{"compound": "Pt3TeS4Se", "space_group": "R3", "system": "nanosheet, 2L", "method": "vdW-DF-cx", "remark": "doubtful", "electron affinity [eV]": 4.14}